{"formula": "rhombohedral CaSm2Ni2", "sg": "R-3m", "case": "element: Ca", "xc": "PBEsol, harmonic", "PBEsol frequency of the lowest zone-center optical mode (imaginary given as negative) [cm^-1]": 55, "ω_max(Γ) (PBEsol, no NAC) [cm^-1]": 297, "PBEsol frequency of the softest cell-doubling mode (negative values denote imaginary modes) [cm^-1]": 17, "PBEsol frequency of the most unstable phonon mode (negative, or 0 if no mode is unstable) [cm^-1]": 0, "PBEsol highest phonon frequency ω_max [cm^-1]": 302, "average phonon wavenumber in GGA-PBEsol [cm^-1]": 128}
{"formula": "orthorhombic HfNiSi", "sg": "Pnma", "xc": "PBEsol, harmonic", "PBEsol frequency of the lowest zone-center optical mode (imaginary given as negative) [cm^-1]": 110, "ω_max(Γ) (PBEsol, no NAC) [cm^-1]": 405, "PBEsol frequency of the softest cell-doubling mode (negative values denote imaginary modes) [cm^-1]": 73, "PBEsol frequency of the most unstable phonon mode (negative, or 0 if no mode is unstable) [cm^-1]": 0, "PBEsol highest phonon frequency ω_max [cm^-1]": 418, "average phonon wavenumber in GGA-PBEsol [cm^-1]": 226}
{"formula": "rhombohedral V2CO", "sg": "R-3m", "xc": "PBEsol, harmonic", "PBEsol frequency of the lowest zone-center optical mode (imaginary given as negative) [cm^-1]": 223, "ω_max(Γ) (PBEsol, no NAC) [cm^-1]": 787, "PBEsol frequency of the softest cell-doubling mode (negative values denote imaginary modes) [cm^-1]": -48, "PBEsol frequency of the most unstable phonon mode (negative, or 0 if no mode is unstable) [cm^-1]": -48, "PBEsol highest phonon frequency ω_max [cm^-1]": 801}
{"formula": "Ta2B", "sg": "I4/mcm", "xc": "PBEsol, harmonic", "PBEsol frequency of the lowest zone-center optical mode (imaginary given as negative) [cm^-1]": -139, "ω_max(Γ) (PBEsol, no NAC) [cm^-1]": 571, "PBEsol frequency of the softest cell-doubling mode (negative values denote imaginary modes) [cm^-1]": 8, "PBEsol frequency of the most unstable phonon mode (negative, or 0 if no mode is unstable) [cm^-1]": -139, "PBEsol highest phonon frequency ω_max [cm^-1]": 574}
{"formula": "OsB", "sg": "P-6m2", "xc": "PBEsol, harmonic", "PBEsol frequency of the lowest zone-center optical mode (imaginary given as negative) [cm^-1]": 585, "ω_max(Γ) (PBEsol, no NAC) [cm^-1]": 589, "PBEsol frequency of the softest cell-doubling mode (negative values denote imaginary modes) [cm^-1]": 124, "PBEsol frequency of the most unstable phonon mode (negative, or 0 if no mode is unstable) [cm^-1]": 0, "PBEsol highest phonon frequency ω_max [cm^-1]": 767, "average phonon wavenumber in GGA-PBEsol [cm^-1]": 390}
{"formula": "rhombohedral Co4Be2Ge3", "sg": "R-3m", "xc": "PBEsol, harmonic", "PBEsol frequency of the lowest zone-center optical mode (imaginary given as negative) [cm^-1]": 111, "ω_max(Γ) (PBEsol, no NAC) [cm^-1]": 436, "PBEsol frequency of the softest cell-doubling mode (negative values denote imaginary modes) [cm^-1]": 61, "PBEsol frequency of the most unstable phonon mode (negative, or 0 if no mode is unstable) [cm^-1]": 0, "PBEsol highest phonon frequency ω_max [cm^-1]": 441, "average phonon wavenumber in GGA-PBEsol [cm^-1]": 251}
{"formula": "orthorhombic Cu2TiO3", "sg": "Pmmn", "xc": "PBEsol, harmonic", "PBEsol frequency of the lowest zone-center optical mode (imaginary given as negative) [cm^-1]": -94, "ω_max(Γ) (PBEsol, no NAC) [cm^-1]": 685, "PBEsol frequency of the softest cell-doubling mode (negative values denote imaginary modes) [cm^-1]": -80, "PBEsol frequency of the most unstable phonon mode (negative, or 0 if no mode is unstable) [cm^-1]": -94, "PBEsol highest phonon frequency ω_max [cm^-1]": 686}